According to optB88-vdW, LiCuF₂ (lithium copper fluoride) (P4/mmm) (remark: doubtful: it relaxed to a cell whose proportions differ from the given one's by over 8%) has a V/N of 10.8 A^3/atom.